First-principles data

Compound & Symmetry & System & experimental value & Theory & Remark & Result \\
\hline
Nb4ZrCN4 & R3m & at 7.5 GPa & - & SCAN & - & density of electronic states g(E) within roughly 0.2 eV on either side of the Fermi level 0.425 states/eV per atom \\
CdGe2SiTe5 & No. 156 & -2.4% equibiaxial strain in (0001) & - & DFT-LDA & - & density of electronic states g(E) within roughly 0.2 eV on either side of the Fermi level 0.545 states/eV per atom; average of the two in-plane principal stresses (tension taken as positive) -0.848 GPa \\
MoZrS4 & No. 65 & - & - & GGA-PBEsol & - & density of electronic states g(E) within roughly 0.2 eV on either side of the Fermi level 0.729 states/eV per atom \\
AuAg2Cu3 & Fmm2 & - & - & GGA-PBEsol & doubtful & density of electronic states g(E) within roughly 0.2 eV on either side of the Fermi level 0.267 states/eV per atom \\
Ag & Im-3m & - & - & AM05 & doubtful & density of electronic states g(E) within roughly 0.2 eV on either side of the Fermi level 0.278 states/eV per atom \\
PtNiSi2 & No. 31 & - & - & optB88-vdW & - & density of electronic states g(E) within roughly 0.2 eV on either side of the Fermi level 0.269 states/eV per atom \\
Pd2NiSi6 & No. 164 & in the unit cell of Co2NiSi6 & - & LAK & - & density of electronic states g(E) within roughly 0.2 eV on either side of the Fermi level 0.252 states/eV per atom \\
SnGe3 & No. 115 & +1% equibiaxial strain in (110) & - & GGA-PBE & - & density of electronic states g(E) within roughly 0.2 eV on either side of the Fermi level 0.068 states/eV per atom; energy difference ΔE with respect to the unstrained lattice 1.701 meV atom⁻¹; average of the two in-plane principal stresses (tension taken as positive) 0.863 GPa \\
Tl2OsCl3Br3 & No. 42 & - & - & GGA-PBEsol & - & density of electronic states g(E) within roughly 0.2 eV on either side of the Fermi level 0.494 states/eV per atom; spin polarization near E_F -94.22 %; largest atomic spin magnetic moment 1.245 μ_B \\
GeSiCSn & Cm & - & - & r²SCAN+SOC & - & density of electronic states g(E) within roughly 0.2 eV on either side of the Fermi level 0.260 states/eV per atom \\
CrFeCuIn & No. 99 & 4 GPa & - & GGA-PBE & not the ground state & density of electronic states g(E) within roughly 0.2 eV on either side of the Fermi level 0.859 states/eV per atom; average electron speed at the Fermi level 2.064 10⁵ m/s; spin polarization near E_F -33.79 %; largest atomic spin magnetic moment 2.887 μ_B \\
SnSi3C2Ge2 & Cm & +1% biaxial strain in the (001) plane & - & DFT-LDA & - & density of electronic states g(E) within roughly 0.2 eV on either side of the Fermi level 0.047 states/eV per atom \\
scandium monobismuthide (ScBi) & No. 225 & 16 GPa & - & GGA-PBE & - & density of electronic states g(E) within roughly 0.2 eV on either side of the Fermi level 0.187 states/eV per atom; average electron speed at the Fermi level 7.443 10⁵ m/s \\
MoGaAs & No. 107 & -1.6% equibiaxial strain in (110) & - & r²SCAN & - & density of electronic states g(E) within roughly 0.2 eV on either side of the Fermi level 0.150 states/eV per atom; average electron speed at the Fermi level 3.665 10⁵ m/s \\
ZrTaSi4 & No. 38 & - & - & SCAN & - & density of electronic states g(E) within roughly 0.2 eV on either side of the Fermi level 0.407 states/eV per atom \\
nickel monoarsenide (NiAs) & No. 194 & initially wurtzite & - & GGA-PBE & doubtful & density of electronic states g(E) within roughly 0.2 eV on either side of the Fermi level 0.768 states/eV per atom; average electron speed at the Fermi level 5.085 10⁵ m/s \\
CoPdNi & No. 156 & -3% equibiaxial strain in (11-20) & - & GGA-PBEsol & - & density of electronic states g(E) within roughly 0.2 eV on either side of the Fermi level 1.228 states/eV per atom; average electron speed at the Fermi level 2.904 10⁵ m/s; spin polarization near E_F -73.75 %; largest atomic spin magnetic moment 1.822 μ_B \\
RuCoSi4 & No. 166 & 10 GPa & - & GGA-PBEsol & doubtful: the average over energy may be far from the value at the Fermi level itself, and can even change the other way & density of electronic states g(E) within roughly 0.2 eV on either side of the Fermi level 0.335 states/eV per atom \\
NaSr2OsS6 & No. 225 & 1.5 GPa & - & optB86b-vdW & - & density of electronic states g(E) within roughly 0.2 eV on either side of the Fermi level 0.856 states/eV per atom \\
In3GaNSb3 & No. 38 & - & - & r²SCAN & - & density of electronic states g(E) within roughly 0.2 eV on either side of the Fermi level 0.204 states/eV per atom \\
Ga3PNSb & No. 8 & - & - & GGA-PBEsol & - & density of electronic states g(E) within roughly 0.2 eV on either side of the Fermi level 0.124 states/eV per atom \\
AuInO2 & P63/mmc & - & - & GGA-PBE & doubtful & density of electronic states g(E) within roughly 0.2 eV on either side of the Fermi level 0.103 states/eV per atom \\
TiSiCSn & No. 160 & - & - & SCAN & - & density of electronic states g(E) within roughly 0.2 eV on either side of the Fermi level 0.491 states/eV per atom; average electron speed at the Fermi level 2.905 10⁵ m/s; spin polarization near E_F 51.53 %; largest atomic spin magnetic moment 0.362 μ_B \\
body-centered cubic columbium & - & - & melting point = 2468 °C (cubic) & GGA-PBEsol & - & density of electronic states g(E) within roughly 0.2 eV on either side of the Fermi level 1.488 states/eV per atom; average electron speed at the Fermi level 5.719 10⁵ m/s; temperature of fusion (T_fus) 2614 K \\